DFT results

crystal	space group	method	remark	result
Co₈V₅	R3̄m, #166	r2SCAN	doubtful	DOS within ~0.4 eV of EF 0.949 states/eV per atom; electron spin polarization in an energy window around EF -27.26 %; polycrystalline shear modulus in the Voigt-Reuss-Hill approximation 90.34 GPa; E_VRH 229.9 GPa; elastic stiffness coefficient c11 327.2 GPa; elastic stiffness coefficient c12 125.0 GPa
Hf4FeSi	P4/mcc	PBEsol	-	atomic volume 18.0 A^3/atom